First-principles data

rhombohedral AuPd3Ca2 in R-3m, H_i (q = 0), relative to the pure elements, supercell of 24 atoms | r2SCAN | formation enthalpy 0.07 eV
InAlTe3 in Cc, (010) surface, 12.9 Å film | PBEsol+D3(BJ) | calculated energy gap 0.72 eV